Computed values

Crystal	Space group	System	Theory	Remark	Result
GaP (F-43m) with S on 6.25% of the P sites (1.5×10²¹ cm⁻³)	-	periodic array of neutral dopants, at the undoped r2SCAN lattice	r2SCAN	the same calculation in HSE06 missed its lab check	change in optical m* on switching on spin-orbit coupling for the pristine host in the rigid-band approximation (RBA) at the same n-type carrier density 0.0 %
ScAl₃	Pm3̄m	vacancy-mediated calcium diffusion, Al-site substitutional–vacancy pair, vacancy also on the Al site	optB86b-vdW on r²SCAN geometries	the same calculation in r2SCAN missed its lab check	extrinsic diffusion activation energy (fixed vacancy concentration) 0.86 eV
SrTiO₃-based perovskite alloy with 4 Ba on the Sr sublattice and 4 Hf on the Ti sublattice per 8 formula units	-	Cc structure, single quasi-random supercell, no applied stress, pseudo-cubic axes a, b, c from shortest to longest	r²SCAN+rVV10	not checked against measurements	a 4.038 Å; b 4.050 Å; c-axis length 4.050 Å; V/Z 66.21 Å³; mean octahedron–anion–octahedron bond angle 170.1 degrees; largest departure of a unit-cell angle from 90° 0.1 degrees
amorphous In-Ga-Zn oxide (In:Ga:Zn = 1:3:6)	-	In atom (bonded to 4 O; 3.98 Å from the defect) at an O vacancy holding one H (charge +1; as H on metal; the missing O was bonded to 4 Zn; nearest metals Zn at 1.8 Å, Zn at 2.1 Å, Zn at 2.7 Å, Zn at 2.8 Å and Ga at 3.5 Å)	LAK on r²SCAN geometries	such values missed their lab check, which had only other elements; a learned potential made the glass	¹¹⁵In quadrupolar coupling constant C_Q -270 MHz
interstitial O near the interface of HfO2/SiO2 on Si(110)	-	1.6 Å into the amorphous HfO2 from interface 3, the second interface of SiO2 with HfO2, bonded to 2 Hf + 1 O at charge 0, bonded to 3 Hf at charge -2	HSE06	one site in one model; one charge is only metastable; the defect moves or rebonds away from this site; its depth differs with its charge; this method missed its lab check	E(-1/-2) − EV, with EV of Si -1.07 eV; trap depth below the Si conduction band, -1/-2 transition 2.19 eV; -1/-2 CTL referenced to the VBM of amorphous HfO₂ 1.57 eV; conduction band minimum of amorphous HfO₂ minus the (-1/-2) charge transition level 3.99 eV; -1/-2 CTL referenced to the VBM of amorphous SiO₂ 2.17 eV; conduction band minimum of amorphous SiO₂ minus the (-1/-2) charge transition level 5.30 eV
P-4m2 phase of Si₃Ge with selenium substituted for 6.25% of its germanium atoms (7.5×10²⁰ dopants per cm³)	-	periodically doped ordered alloy, neutral impurities, r2SCAN cell parameters from before doping, excluding SOC	LAK on r²SCAN geometries	not checked against measurements; its carriers are neither clearly free nor bound	valence-band shift ΔEv relative to the undoped crystal, aligned at the host cores -0.097 eV; unfolded spectral weight of the valence band maximum 97 %; proportion of the VBM wavefunction residing on Se 1.8 %
bare (111)-oriented iridium surface	-	O atom (bonded to 3 Ir of the surface) of the adsorbed product of the step OH* → O* + H* (earlier: OH is adsorbed alone), coverage 0.98 × 10¹⁴ cm⁻²	r²SCAN ΔSCF on r²SCAN+rVV10 geometries	the product may have lower forms	BE(O 1s) relative to the Fermi edge with single-line experimental calibration 530.12 eV
non-crystalline In–Ga–Zn oxide with [In]:[Ga]:[Zn] = 1:4:1	-	O atom (bonded to 3 Ga and 1 Zn; 2.94 Å from the defect) at an O vacancy holding one H (charge +1; as H on metal; the missing O was bonded to 2 Ga; nearest metals Ga at 1.8 Å, Ga at 2.4 Å, Zn at 2.7 Å, Ga at 2.9 Å and Zn at 3.0 Å)	LAK on r²SCAN geometries	such values missed their lab check; a learned potential made the glass	NQCC C_Q for ¹⁷O -2.76 MHz